Calculated properties

- Ti<sub>2</sub>SiGe (space group C2/m), Sb<sub>Si</sub> center, 1 in 7: DFT (PBEsol) substitution energy 0.57 eV
- GaAlSc<sub>2</sub>O<sub>6</sub> (space group R3): DFT (PBEsol) static permittivity 16.4